According to MS2, the (110) surface of tantalum arsenide (I41md) (film thickness 7.3 Å) has a WF of 4.26 eV.